Calculations on ZrMnTe4 (P-3m1) with r²SCAN+rVV10 yield a ρ_calc of 6.301 g cm⁻³, a nearest-neighbor distance averaged over all atoms of 2.810 Å, a unit-cell parameter a of 3.956 Å, a lattice parameter c of 12.77 Å and an average nearest-neighbor distance at the 6-coordinate Zr site of 2.902 Å.
Calculations on RuCoPtPd (No. 47) with DFT (PBEsol) yield a ρ_calc of 14.29 g cm⁻³, a nearest-neighbor distance averaged over all atoms of 2.648 Å, a unit-cell parameter a of 3.744 Å, a cell length b of 3.747 Å, a lattice parameter c of 3.824 Å and an average nearest-neighbor distance at the 12-coordinate Ru site of 2.667 Å.